DFT results

- alpha-quartz silica in P3221, Zr_{Si}-Vac_{Si}, charge 0, atom: O with 1 Si at 1.60 Å and 1 Zr at 2.07 Å, 1.7 Å from the defect: HSE06 ΔSCF on r²SCAN geometries (remark: such values missed their lab check) O 1s core-level shift relative to the perfect crystal -1.94 eV
- amorphous InGaZnO4 of low density (5.53 g/cm³), O atom (of a hydroxyl; neighbours Ga at 1.88 Å (which has 4 O), In at 2.18 Å (5 O); H at 0.988 Å; 0.99 Å from the defect) at interstitial H (charge +1; as a hydroxyl; nearest metals Ga at 2.3 Å, In at 2.8 Å, In at 2.9 Å, In at 3.2 Å and In at 3.3 Å): HSE06 ΔSCF on r²SCAN geometries (remark: a learned potential made the glass; without the cell's charged background, about 0.2 eV higher per unit of positive charge) O 1s core-level binding energy shift relative to the O average in the defect-free film 1.37 eV
- a-InGaZnO (In:Ga:Zn = 1:1:2), O atom (neighbours Ga at 1.87 Å (which has 4 O), In at 2.09 Å (6 O), Zn at 2.12 Å (4 O), In at 2.29 Å (6 O); 3.66 Å from the defect) at interstitial H (charge -1; as H on metal; nearest metals Ga at 1.6 Å, Zn at 2.1 Å, Ga at 2.6 Å, Zn at 2.7 Å and Ga at 3.1 Å): r²SCAN ΔSCF (remark: not checked against measurements; a learned potential made the glass; usually not the lowest form at this charge; without the cell's charged background, about 0.2 eV higher per unit of positive charge) O 1s core-level binding energy shift relative to the O average in the defect-free film -0.05 eV
- a-InGaZnO (In:Ga:Zn = 2:1:2), O atom (neighbours Zn at 1.95 Å (which has 3 O), Zn at 1.99 Å (4 O), In at 2.07 Å (4 O); 2.84 Å from the defect) at an O vacancy holding one H (charge +1; as H on metal; the missing O was bonded to 1 In, 1 Ga and 2 Zn; nearest metals Zn at 2.0 Å, Zn at 2.0 Å, Ga at 2.2 Å, In at 2.9 Å and Zn at 3.1 Å): LAK ΔSCF on r²SCAN geometries (remark: not checked against measurements; a learned potential made the glass; includes a lasting rearrangement of the glass; without the cell's charged background, about 0.2 eV higher per unit of positive charge) O 1s core-level binding energy shift relative to the O average in the defect-free film 0.32 eV
- a-InGaZnO (In:Ga:Zn = 5:1:3), O atom (neighbours Ga at 1.84 Å (which has 4 O), In at 2.09 Å (5 O), In at 2.14 Å (6 O)), defect-free quenched configuration #2: HSE06 ΔSCF on r²SCAN geometries (remark: not checked against measurements; a learned potential made the glass) O 1s core-level binding energy shift relative to the O average in the defect-free film 0.31 eV
- amorphous ternary oxide containing gallium and zinc in a mole ratio of 5 to 1, O atom (of a hydroxyl; neighbours Zn at 1.98 Å (which has 5 O), Ga at 2.11 Å (5 O), Ga at 2.18 Å (5 O); H at 0.969 Å; 0.97 Å from the defect) at interstitial H (charge +1; as a hydroxyl; nearest metals Ga at 2.4 Å, Zn at 2.4 Å, Ga at 2.6 Å, Ga at 3.1 Å and Ga at 3.2 Å): HSE06 ΔSCF on r²SCAN geometries (remark: a learned potential made the glass; without the cell's charged background, about 0.2 eV higher per unit of positive charge) O 1s core-level binding energy shift relative to the O average in the defect-free film 1.43 eV
- hydroxylated monoclinic HfO2(-111), with 2.3 terminal OH and 2.3 bridging OH per nm², O atom (in C9H17HfN2O3; bonded to O and C) of the adsorbed product of the step O-Hf(C5H5)(NMe2)2* + O3 → O-Hf(C5H5)(NMe2)(NMeCH2-OOOH)* (earlier: HfCp(NMe2)3 binds at O-H and loses NMe2 as HNMe2), coverage 0.76 per nm²: r²SCAN ΔSCF on r²SCAN+rVV10 geometries (remark: not checked against measurements; the product may have lower forms; less sure, as electrons probably drifted into a level that the hole pulls down) O 1s core-level shift (CLS) from O bonded to O in the free O3 molecule -3.06 eV, screening contribution to the O 1s binding energy shift vs. O bonded to O in gaseous O3 -2.18 eV
- a-InGaZnO (In:Ga:Zn = 1:3:6), O atom (neighbours Ga at 1.87 Å (which has 4 O), Zn at 1.90 Å (4 O), Zn at 1.95 Å (4 O), Zn at 2.21 Å (4 O)), defect-free quenched configuration #3: HSE06 ΔSCF on r²SCAN geometries (remark: not checked against measurements; a learned potential made the glass) O 1s core-level binding energy shift relative to the O average in the defect-free film 0.17 eV
- amorphous ternary oxide containing indium and zinc in a mole ratio of 1 to 1, O atom (neighbours Zn at 1.94 Å (which has 4 O), In at 2.05 Å (5 O), Zn at 2.16 Å (4 O), In at 2.23 Å (6 O); 2.89 Å from the defect) at an O vacancy holding one H (charge +1; as H on metal; the missing O was bonded to 1 In and 3 Zn; nearest metals Zn at 1.9 Å, Zn at 2.0 Å, Zn at 2.2 Å, In at 2.4 Å and Zn at 3.0 Å): LAK ΔSCF on r²SCAN geometries (remark: not checked against measurements; a learned potential made the glass; without the cell's charged background, about 0.2 eV higher per unit of positive charge) O 1s core-level binding energy shift relative to the O average in the defect-free film -0.22 eV
- a-InGaZnO (In:Ga:Zn = 5:1:6), O atom (neighbours Zn at 1.95 Å (which has 4 O), Zn at 1.99 Å (4 O), Zn at 2.11 Å (5 O), In at 2.16 Å (6 O); 3.24 Å from the defect) at an O vacancy holding one H (charge +1; as H on metal; the missing O was bonded to 2 In and 2 Zn; nearest metals Zn at 2.2 Å, In at 2.2 Å, Zn at 2.6 Å, Zn at 2.6 Å and In at 2.7 Å): HSE06 ΔSCF on r²SCAN geometries (remark: not checked against measurements; a learned potential made the glass; without the cell's charged background, about 0.2 eV higher per unit of positive charge) O 1s core-level binding energy shift relative to the O average in the defect-free film 0.08 eV
- bare anatase TiO2(101), O atom (bonded to Mo) of intact adsorbed MoO2Cl2, coverage 0.86 per nm²: r²SCAN ΔSCF on r²SCAN+rVV10 geometries (remark: not checked against measurements; partly dissociated, with a bond stretched by over 18%) O 1s core-level shift (CLS) from the line of O bound to Mo in gas-phase MoO2Cl2 -1.72 eV, initial-state contribution to the oxygen 1s chemical shift from oxygen bonded to molybdenum in MoO2Cl2 vapour -0.13 eV, final-state contribution to the O 1s core-level shift relative to O bonded to Mo in gas-phase MoO2Cl2 -1.59 eV
- a-Al2O3 on a-In3GaZn2O8, O atom (bonded to 1 Sn at 2.11 Å and 2 In at 2.15 to 2.22 Å; bonded to the added Sn; 6.7 Å into the amorphous In3GaZn2O8 from the interface) at Sn on In's site with added H (charge +2; 7.1 Å into the amorphous In3GaZn2O8 from the interface) in a stack: HSE06 ΔSCF (remark: atoms' shifts narrowly missed their lab check; one small model of the interface) O 1s binding energy shift relative to the average inside the defect-free amorphous In3GaZn2O8 0.79 eV